Calculated properties

Task: estimate the r²SCAN ΔSCF on HSE06 geometries result for a Hf atom (bonded to 7 O at 2.05 to 2.37 Å; 2.9 Å from the defect's centre; 3.1 Å into the amorphous HfO2 from the interface) at an O vacancy (charge +1; spin moment 1 μB; 1.7 Å into the amorphous HfO2 from the interface) in a stack of amorphous Al₂O₃ with an amorphous HfO₂ overlayer (remark: atoms' shifts narrowly missed their lab check; one small model of the interface; the mean of any spin-split line; includes a wider rearrangement of the stack; the carrier is trapped on other atoms nearby; includes a move of the unpaired electrons, which photoemission may not show; the frozen core made Hf's shifts 21% too large in test molecules).
Answer: Hf 4f CLS vs. mean BE inside defect-free a-HfO₂ 0.22 eV

Task: estimate the PBEsol ΔSCF on r²SCAN geometries result for the point defect Vac(Hf) in hafnon (HfSiO₄) (charge 0, atom: Hf with 7 O at 1.97 to 2.23 Å, 3.7 Å from the defect) (remark: such values missed their lab check, which had only other elements; the frozen core may make Hf's shifts 10 to 20% too large).
Answer: Hf 4f binding energy shift with respect to the pristine bulk -0.29 eV

Q: What does r²SCAN ΔSCF give for the point defect Be(Hf) in monoclinic HfO₂ [P2₁/c] (charge -2, atom: Hf with 7 O at 2.02 to 2.28 Å and 1 Be at 2.61 Å, 2.6 Å from the defect) (remark: such values missed their lab check, which had only other elements; the frozen core may make Hf's shifts 10 to 20% too large)?
A: The Hf 4f binding energy shift with respect to the pristine bulk is -0.34 eV, the initial-state Hf 4f binding-energy shift with respect to the pristine crystal is -0.33 eV and the core-hole screening component of the hafnium 4f XPS chemical shift vs. the defect-free crystal is -0.01 eV.

Task: estimate the HSE06 ΔSCF result for a Hf atom (bonded to 8 O at 2.01 to 2.80 Å; 2.2 Å into the amorphous HfO2 from the interface) in a stack of amorphous In₃GaZn₂O₈ with an amorphous HfO₂ overlayer (remark: atoms' shifts narrowly missed their lab check; one small model of the interface; the frozen core made Hf's shifts 21% too large in test molecules).
Answer: ΔE_B(Hf 4f) referenced to the average line position inside the a-HfO₂ layer -0.42 eV

Q: What does LAK ΔSCF on r²SCAN geometries give for a Hf atom (bonded to 5 O at 1.90 to 2.31 Å; 2.3 Å from the defect's centre; 3.0 Å into the monoclinic HfO2(010) from the electrode's outer plane) at an O vacancy (2.0 Å into the monoclinic HfO2(010) from the electrode's outer plane) in a stack of TiN(001)/monoclinic HfO₂(010)/TiN(001) capacitor with excess oxygen (3.7 atoms/nm²) (remark: atoms' shifts narrowly missed their lab check; one small model of the interface; a lower structure may be missing; a final state screened by an electron from the metal, up to 1 eV under the poorly screened one; the shift's zero is unsure by a few tenths of an eV; the frozen core made Hf's shifts 21% too large in test molecules)?
A: The Hf 4f XPS chemical shift relative to the average binding energy 3–5.5 Å from the metal electrode in defect-free monoclinic HfO₂(010) is -0.30 eV.

Task: estimate the PBEsol ΔSCF on HSE06 geometries result for a Hf atom (bonded to 5 O at 2.02 to 2.17 Å and 1 H at 2.24 Å; bonded to the added H; 0.3 Å into the amorphous HfO2 from the interface) at an O vacancy with added 2 H (charge +2; 0.1 Å into the amorphous InGaZn4O7 from the interface) in a stack of amorphous InGaZn₄O₇ with an amorphous HfO₂ overlayer (remark: atoms' shifts narrowly missed their lab check; one small model of the interface; includes a wider rearrangement of the stack; the frozen core made Hf's shifts 21% too large in test molecules).
Answer: defect-induced shift in the Hf 4f binding energy of the same atom 0.31 eV, Hf 4f core-level shift in the initial-state approximation, with respect to the same atom in the absence of the defect 0.40 eV and final-state contribution to the Hf 4f core-level shift relative to the same atom without the defect -0.09 eV

Task: estimate the PBEsol ΔSCF on r²SCAN geometries result for a vacancy of O next to interstitial H in HfZrO4 [Pc] (polar orthorhombic phase, Hf and Zr in alternate (001) planes, charge -3, on the O site with 2 Zr at 2.04 to 2.16 Å and 1 Hf at 2.13 Å, atom: Hf with 1 H at 2.04 Å and 6 O at 2.04 to 2.22 Å, 2.0 Å from the defect) (remark: such values missed their lab check, which had only other elements; the frozen core may make Hf's shifts 10 to 20% too large; less sure, as charge may have moved towards the hole).
Answer: Hf 4f binding energy shift with respect to the pristine bulk -0.68 eV

Q: What does HSE06 ΔSCF give for a Hf atom (bonded to 6 O at 1.99 to 2.30 Å and 1 Hf at 3.52 Å; 2.1 Å from the defect's centre; 4.0 Å into the orthorhombic Hf0.5Zr0.5O2 from the interface) at an O vacancy (charge -2; 5.7 Å into the orthorhombic Hf0.5Zr0.5O2 from the interface) in a stack of orthorhombic Hf₀.₅Zr₀.₅O₂(100)/amorphous SiO₂ stack (remark: atoms' shifts narrowly missed their lab check; one small model of the interface; the alloy is an ordered stand-in; the frozen core made Hf's shifts 21% too large in test molecules)?
A: The defect-induced shift in the Hf 4f binding energy of the same atom is -1.38 eV.

Task: estimate the r²SCAN ΔSCF on HSE06 geometries result for a Hf atom (bonded to 6 O at 1.98 to 2.27 Å; 2.5 Å into the amorphous HfO2 from the interface) in a stack of amorphous InGaZnO₄ with an amorphous HfO₂ overlayer (remark: atoms' shifts narrowly missed their lab check; one small model of the interface; the frozen core made Hf's shifts 21% too large in test molecules).
Answer: ΔE_B(Hf 4f) referenced to the average line position inside the a-HfO₂ layer 0.08 eV

Task: estimate the HSE06 ΔSCF result for a Hf atom (bonded to 5 O at 1.92 to 2.19 Å; 0.5 Å into the amorphous SiO2 from the SiO2/HfO2 interface nearest the channel's upper face) in a stack of HfO2/SiO2 on Si(001) (model 2) (remark: atoms' shifts narrowly missed their lab check; one small model of the interface; a final state kept from drawing electrons into an empty level; the frozen core made Hf's shifts 21% too large in test molecules; includes this model's interface dipole).
Answer: ΔE_B(Hf 4f) referenced to the average line position inside the a-HfO₂ layer 0.85 eV

Task: estimate the HSE06 ΔSCF result for a Hf atom (bonded to 6 O at 1.98 to 2.16 Å; 1.9 Å into the amorphous HfO2 from the interface) in a stack of HfO₂/GaAs(001) stack (Ga-terminated substrate) (remark: atoms' shifts narrowly missed their lab check; one small model of the interface; the frozen core made Hf's shifts 21% too large in test molecules).
Answer: ΔE_B(Hf 4f) referenced to the average line position inside the a-HfO₂ layer -0.38 eV

Q: What does PBEsol ΔSCF on r²SCAN geometries give for a Hf atom (bonded to 6 O at 2.00 to 2.25 Å; bonded to the added O; 2.9 Å into the amorphous HfO2 from the electrode's outer plane) at interstitial O (2.0 Å into the amorphous HfO2 from the electrode's outer plane) in a stack of MIM capacitor with TiN(001) electrodes, amorphous HfO₂ and amorphous SiO₂ dielectrics and 1.7 added O per nm² (remark: atoms' shifts narrowly missed their lab check; one small model of the interface; includes a wider rearrangement of the stack; atoms move off their sites; without the defect, a final state screened by an electron from the metal, up to 1 eV under the poorly screened one; the frozen core made Hf's shifts 21% too large in test molecules)?
A: The defect-induced shift in the Hf 4f binding energy of the same atom is 0.09 eV, the Hf 4f core-level shift in the initial-state approximation, with respect to the same atom in the absence of the defect is -0.25 eV and the final-state contribution to the Hf 4f core-level shift relative to the same atom without the defect is 0.34 eV.

Q: What does r²SCAN ΔSCF give for a Hf atom (bonded to 7 O at 2.06 to 2.27 Å; 5.5 Å into the amorphous HfO2 from the electrode's outer plane) in a stack of amorphous HfO₂ MIM capacitor with Pt(111) electrodes (remark: atoms' shifts narrowly missed their lab check; one small model of the interface; the stack has a lower, rebuilt form; the shift's zero is unsure by a few tenths of an eV; the frozen core made Hf's shifts 21% too large in test molecules)?
A: The Hf 4f CLS vs. mean BE in a-HfO₂ at 3–5.5 Å from the metal is -0.21 eV.

Task: estimate the r²SCAN ΔSCF result for a Hf atom (bonded to 7 O at 2.01 to 2.24 Å; 3.2 Å into the monoclinic HfO2(010) from the electrode's outer plane) in a stack of Mo(110)/monoclinic HfO₂(010)/Mo(110) with an excess of 5.6 O atoms nm⁻² (remark: atoms' shifts narrowly missed their lab check; one small model of the interface; the shift's zero is unsure by a few tenths of an eV; the frozen core made Hf's shifts 21% too large in test molecules).
Answer: Hf 4f XPS chemical shift referenced to the average binding energy of sites 3 to 5.5 Å from the metal in monoclinic HfO₂(010) -0.30 eV

Task: estimate the HSE06 ΔSCF result for a Hf atom (bonded to 6 O at 1.98 to 2.17 Å; 2.2 Å into the amorphous HfO2 from the interface) in a stack of HfO2 on Si(001) (remark: atoms' shifts narrowly missed their lab check; one small model of the interface; the frozen core made Hf's shifts 21% too large in test molecules).
Answer: ΔE_B(Hf 4f) referenced to the average line position inside the a-HfO₂ layer -0.13 eV

Task: estimate the r²SCAN ΔSCF result for a Hf atom (bonded to 5 O at 2.09 to 2.21 Å and 1 Ru at 2.69 Å; 2.5 Å into the amorphous HfO2 from the electrode's outer plane) in a stack of amorphous HfO₂ MIM capacitor with Ru(0001) electrodes (remark: atoms' shifts narrowly missed their lab check; one small model of the interface; the stack has a lower, rebuilt form; the shift's zero is unsure by a few tenths of an eV; the frozen core made Hf's shifts 21% too large in test molecules).
Answer: Hf 4f CLS vs. mean BE in a-HfO₂ at 3–5.5 Å from the metal -0.38 eV